First-principles data

| Formula | System | Theory | Remark | ΔE_vac relative to the adsorbate-free surface [eV] |
|---|---|---|---|---|
| α-cristobalite SiO₂(101) surface with 4.9 single silanol groups per nm² | adsorbed product of the step O-AlMe(OiPr)* → O-AlHMe* + Me2C=O (earlier: AlMe2(OiPr) monomer binds at O-H and loses Me as CH4), areal coverage of 0.61 per square nanometer | r2SCAN on r2SCAN+rVV10 geometries | the product may have lower forms | 0.06 |
| amorphous Ta2O5 with 4.7 OH per nm² | adsorbed product of the step O-H* + Ta(NtBu)(NEt2)3 → O-Ta(NtBu)(NEt2)2* + HNEt2, coverage 0.79 per nm² | r2SCAN on r2SCAN+rVV10 geometries | one small patch, and a learned potential made the glass; the surface is metastable, as it has a lower form; the product may have lower forms | 0.19 |
| 2×1-reconstructed Si(100) slab with both atoms of every dimer singly F-terminated | reacted Si(OEt)4 (split into C6H15FO3Si (with F from the slab, with no bond to the surface) and C2H5O (on Si)), areal coverage of 0.85 per square nanometer | r2SCAN on r2SCAN+rVV10 geometries | other products may be lower | -0.76 |
| Al₂O₃ (amorphous, bare surface) | intact adsorbed SiMe3Cl, areal coverage of 0.90 per square nanometer | r2SCAN on r2SCAN+rVV10 geometries | one small patch, and a learned potential made the glass; at best metastable, as a reacted form is lower | -1.15 |
| (100)-oriented Si₀.₅Ge₀.₅ with a bare surface (tilted dimers, p(2×2) superstructure) | reacted BF3 (split into BF2 (on Ge) and F (on Si)), areal coverage of 0.82 per square nanometer | r2SCAN on r2SCAN+rVV10 geometries | one random arrangement of the alloy; other products may be lower | 0.27 |
| aminated monoclinic HfO2(001), with 3.8 bridging NH2 and 3.8 bridging OH per nm² | reacted ClF3 (split into ClF (with no bond to the surface) and 2 × F (on Hf)), coverage 0.95 per nm² | r2SCAN on r2SCAN+rVV10 geometries | the surface is metastable, as it has a lower form; other products may be lower | 0.22 |
| zinc-blende ZnS(110) with mixed molecular and dissociated H₂S, one per top Zn, one third as SH and H | reacted HfCl4 (turned into Cl4H2HfS (with H2S from the slab, on S and Zn)), areal coverage of 0.82 per square nanometer | r2SCAN on r2SCAN+rVV10 geometries | the surface is metastable, as it has a lower form; other products may be lower | 0.75 |
| Ge(100)-2×1 surface saturated with H–Ge–Ge–OH dimers, all oriented the same way within a row | adsorbed product of the step O-H* + Ti(NMe2)4 → O-Ti(NMe2)3* + HNMe2, areal coverage of 0.78 per square nanometer | r2SCAN on r2SCAN+rVV10 geometries | the product may have lower forms | -0.48 |
| hydroxylated wurtzite ZnO(101̄0) with 3.0 terminal OH, 3.0 bridging OH and 3.0 H₂O per nm² | adsorbed product of the step O-H* + GaMe3 → O-GaMe2* + CH4, areal coverage of 0.75 per square nanometer | r2SCAN on r2SCAN+rVV10 geometries | the product may have lower forms | 0.06 |
| (101̄0) surface of AlN with one OH group bound to each outermost aluminum atom and one hydrogen atom to each outermost nitrogen atom | intact adsorbed InMe3, areal coverage of 1.08 per square nanometer | r2SCAN on r2SCAN+rVV10 geometries | the surface is metastable, as it has a lower form | 0.45 |
| adsorbate-free In₂O₃(111) in the bixbyite structure | reacted HfCl4 (split into Cl3Hf (on In and O) and Cl (on In)), areal coverage of 0.56 per square nanometer | r2SCAN on r2SCAN+rVV10 geometries | other products may be lower | 0.79 |
| (110) surface of GaAs with one OH group bound to each outermost gallium atom and one hydrogen atom to each outermost arsenic atom | adsorbed product of the step O-H* + ZnEt2 → O-ZnEt* + C2H6, areal coverage of 0.74 per square nanometer | r2SCAN on r2SCAN+rVV10 geometries | the surface is metastable, as it has a lower form; the product may have lower forms | 0.03 |
| bare β-Si3N4(10-10) | intact adsorbed aniline, coverage 0.76 per nm² | r2SCAN on r2SCAN+rVV10 geometries | at best metastable, as a reacted form is lower; a bond of the surface opens | -1.84 |
| hydroxylated rutile-phase SnO₂(110) with 4.7 on-top OH and 4.7 bridging OH per square nanometre | adsorbed product of the step O-H* + GaMe3 → O-GaMe2* + CH4, areal coverage of 0.78 per square nanometer | r2SCAN on r2SCAN+rVV10 geometries | the product may have lower forms | -0.08 |
| β-Ga₂O₃ (010) surface without adsorbates | reacted Si2H6 (split into H5Si2 (on O) and H (on Ga)), areal coverage of 0.73 per square nanometer | r2SCAN on r2SCAN+rVV10 geometries | the surface is metastable, as it has a lower form; other products may be lower | -0.56 |
| bare In0.5Ga0.5As(110) | intact adsorbed NH3, coverage 0.69 per nm² | r2SCAN on r2SCAN+rVV10 geometries | the alloy is an ordered stand-in | -0.47 |
| amorphous InGaZnO₄ surface with OH at an areal density of 6.9 nm⁻² | adsorbed product of the step O-H* + O-W(NtBu)2(NMe2)* → (O)2W(NtBu)2* + HNMe2 (earlier: W(NtBu)2(NMe2)2 binds at O-H and loses NMe2 as HNMe2), areal coverage of 0.86 per square nanometer | r2SCAN on r2SCAN+rVV10 geometries | one small patch, and a learned potential made the glass; the surface is metastable, as it has a lower form; the product may have lower forms | -0.42 |
| bare GaN(101̄0) surface | intact adsorbed AsH3, areal coverage of 1.01 per square nanometer | r2SCAN on r2SCAN+rVV10 geometries | - | -0.76 |
| 4H-SiC(0001), with one OH on each top Si atom | reacted CF2 (turned into CHF2 (with H from the slab, on O)), coverage 1.02 per nm² | r2SCAN on r2SCAN+rVV10 geometries | an idealized termination; other products may be lower | 0.34 |
| bare InP(110) surface | reacted ClF3 (split into Cl (on In and P), 2 × F (on In) and F (on P)), areal coverage of 0.68 per square nanometer | r2SCAN on r2SCAN+rVV10 geometries | other products may be lower | 0.03 |
| bare, unpassivated (101) surface of the anatase polymorph of TiO₂ | intact adsorbed O3, areal coverage of 0.86 per square nanometer | r2SCAN on r2SCAN+rVV10 geometries | - | -0.14 |